First-principles data

formula	symmetry	system	functional	remark	result
cubic Ir7Sn	Fm-3m	-	DFT (r2SCAN)	doubtful	density of states within about 0.2 eV of the Fermi level 0.695 states/eV per atom
monoclinic AlCu3Ga2Te6	Cm	Cm order with 40% unlike pairs	r2SCAN+D3(BJ)-ATM	doubtful: it includes the strain energy of another functional's geometry	formation energy -0.28 eV/atom
cubic Fe4TiZn	F-43m	-	DFT (PBEsol)	doubtful	lattice constant a 6.586 Å; density 7.826 g/cm³; mean distance to the nearest neighbour 2.452 Å; shortest distance from Fe to its first shell of neighbours 2.313 Å; longest distance from Fe to its first shell of neighbours 2.344 Å
tetragonal C2HgN2	I-42d	+1.5% shear strain between [110] and [001]	HSE06+D3	-	mean electron effective mass 1.35 m_e